Simulation summary

| compound | symmetry | system | functional | density of states within about 0.4 eV of the Fermi level [states/eV per atom] |
|---|---|---|---|---|
| monoclinic ordered PtSi₀.₇₅Ge₀.₂₅ | Pm | Bi_Si (site 3 of 3), under -3% of biaxial strain in the (001) plane (on the ordered crystal's own axes), 8.33% Bi | PBE | 0.330 |